clean Si(001)-2×1 whose outermost atomic layer is Ge, reaction N (adatom) + Ge (top layer) → N (top layer) + Ge (adatom) (an adatom's exchange into the top layer), 2.36 nm² surface cell; r²SCAN+rVV10; zero-point vibrational energy correction to the barrier height 0.00 eV; change in zero-point energy on reaction 0.02 eV
hydroxylated (101) surface of α-cristobalite SiO2 with 4.9 single silanol groups nm⁻², etch step (*NH)2(*O)SiF + H2O(g) → (*NH)(*O)SiF(OH) + *NH2 (H2O breaking the Si-N back bond; NH in place of two of the site's O neighbours), 1.63 nm² surface cell; r²SCAN+rVV10; ZPE(TS) − ZPE(adsorbed state) -0.09 eV; difference in zero-point vibrational energy between the transition state and the separated reactants 0.02 eV; ΔZPE of adsorption before reaction 0.11 eV; difference in zero-point vibrational energy between the product and the separated reactants 0.12 eV
β-Si3N4(0001) with 6.0 NH2 and 6.0 NH per nm², reaction N-Hf(NEtMe)3* + NH3 + NH3 → N-Hf(NH2)(NEtMe)2* + HNEtMe + NH3 (co-reactant's ligand exchange; following N-H* + Hf(NEtMe)4 → N-Hf(NEtMe)3* + HNEtMe; the grafted Hf is bonded to one NH and one NH2 of the surface), 1.50 nm² cell; r²SCAN+rVV10; change in activation energy on including ZPE, with the adsorbed state as the initial state -0.18 eV; change in the transition-state energy on including ZPE, versus separated reactants 0.03 eV; zero-point correction to the co-adsorption energy of both molecules before reaction 0.21 eV; ZPE contribution to the overall reaction energy, with reactants and products both at infinite separation 0.08 eV
F-covered Ir(111) (1.0 F atoms per nm² on the terrace), etch step *IrF4 + *F → IrF5(g) (the Ir is an adatom, and takes F from the terrace), 1.02 nm² surface cell; r²SCAN+rVV10 (remark: other bonds change too); ΔE_ZPE for the activation barrier -0.02 eV
clean GaN(10-10) surface, reaction Mg (adatom) + Ga (top layer) → Mg (top layer) + Ga (adatom) (an adatom's exchange into the top layer), 1.32 nm² surface cell; r²SCAN+rVV10; zero-point vibrational energy correction to the barrier height -0.02 eV; change in zero-point energy on reaction 0.01 eV
clean Si(001)-(2×1) under −3.0% biaxial strain, reaction As (second layer) + Si (top layer) → As (top layer) + Si (second layer) (direct exchange between the top two layers; the two bonded atoms swap places directly, with no adatom or vacancy to help), 2.22 nm² surface cell; r²SCAN+rVV10 (remark: a bare dimer is flat rather than buckled in some state); zero-point vibrational energy correction to the barrier height -0.01 eV; change in zero-point energy on reaction 0.02 eV
clean (001) surface of germanium with 2×1 periodicity, reaction GeCl4(g) → GeCl3* + Cl* (dissociative adsorption; the two halves go to facing atoms of two dimer rows) at whichever two nearby dimer atoms give the lowest path (bare Ge and bare Ge), 2.56 nm² surface cell; r²SCAN+rVV10; change in activation energy on including ZPE, with the adsorbed state as the initial state -0.01 eV; change in the transition-state energy on including ZPE, versus separated reactants 0.00 eV; zero-point correction to E_ads before reaction 0.01 eV; zero-point vibrational contribution to the energy of reaction, with the separated reactants as the zero of energy and the product as the final state 0.01 eV
F-covered W(110) (3.5 F atoms per nm² on the terrace), etch step *WO + *F → WOF(g) (the W is an adatom, and takes F from the terrace), 1.13 nm² surface cell; r²SCAN+rVV10 (remark: the saddle may be that of another motion); ΔE_ZPE for the activation barrier -0.01 eV
H-terminated InN(0001)-(2×2) with N adatoms, reaction H(g) + H* → H2(g) (abstraction by a radical) at a surface N adatom, 1.30 nm² surface cell; r²SCAN+rVV10; change in activation energy on including ZPE, with the adsorbed state as the initial state -0.03 eV; change in the transition-state energy on including ZPE, versus separated reactants -0.03 eV; zero-point correction to E_ads before reaction 0.00 eV; ZPE contribution to the overall reaction energy, with reactants and products both at infinite separation -0.03 eV
(0001)-oriented α-Al2O3 with a hydroxylated surface, 15.3 bridge-bonded OH per nm², reaction O-H* + SiH3(NiPr2) → O-SiH3* + HNiPr2 (first ligand exchange), 1.37 nm² surface cell; r²SCAN+rVV10; change in activation energy on including ZPE, with the adsorbed state as the initial state -0.10 eV; change in the transition-state energy on including ZPE, versus separated reactants -0.08 eV; zero-point correction to E_ads before reaction 0.02 eV; ZPE contribution to the overall reaction energy, with reactants and products both at infinite separation 0.03 eV
hydrogen-passivated (2×1) reconstruction of the silicon (001) surface, outside the reaction site, reaction SiH3CH3(g) → SiH3* + CH3* (dissociative adsorption) at the two atoms of one dimer (bare Ge and bare Ge), 2.36 nm² surface cell; r²SCAN+rVV10; change in activation energy on including ZPE, with the adsorbed state as the initial state -0.01 eV; change in the transition-state energy on including ZPE, versus separated reactants 0.02 eV; zero-point correction to E_ads before reaction 0.03 eV; zero-point vibrational contribution to the energy of reaction, with the separated reactants as the zero of energy and the product as the final state 0.03 eV
a-HfO2 with 6.7 OH/nm², reaction O-H* + AlEt3 → O-AlEt2* + C2H6 (first ligand exchange), 1.19 nm² surface cell; r²SCAN+rVV10 (remark: one patch of a glass that a learned potential made); change in activation energy on including ZPE, with the adsorbed state as the initial state -0.07 eV; change in the transition-state energy on including ZPE, versus separated reactants -0.03 eV; zero-point correction to E_ads before reaction 0.04 eV; ZPE contribution to the overall reaction energy, with reactants and products both at infinite separation 0.07 eV